First-principles data

Calculations on a complex of one oxygen vacancy and 2 additional fluorine atoms near the boundary between an amorphous Al2O3 film and bixbyite-phase In2O3(001) (2.4 Å deep in bixbyite-phase In2O3, relative to interface 1) with DFT-r2SCAN (remark: one site in one model; not checked against measurements) yield a binding energy (positive if bound) relative to 2 separate atoms of interstitial F 7.2 Å into the bixbyite In2O3 (Fermi level at the VBM of bixbyite In2O3) of 3.88 eV.